DFT results

When Ge on Zr's site next to N on O's site in monoclinic ZrO2 [P21/c] (charge -1, on the O site with 4 Zr at 2.15 to 2.27 Å) is calculated with DFT (r2SCAN), the net atomic charge from Bader analysis for one Zr atom 3.5 Å from the center of the defect is 2.66 e, the net atomic charge from Bader analysis for one O atom 3.7 Å from the center of the defect is -1.37 e, the net atomic charge from Bader analysis for one Zr atom 3.9 Å from the center of the defect is 2.67 e and the net atomic charge from Bader analysis for one Zr atom 4.1 Å from the center of the defect is 2.66 e.